DFT results

Ti4Fe (space group #87), at 12 GPa by r²SCAN-L -> density of states within about 0.2 eV of the Fermi level 1.193 states/eV per atom
Co3PtMn4 (space group Im-3m) by HSE06 -> density of states within about 0.2 eV of the Fermi level 0.729 states/eV per atom, spin polarisation near the Fermi level -67.59 %, largest spin moment on one atom 4.099 μB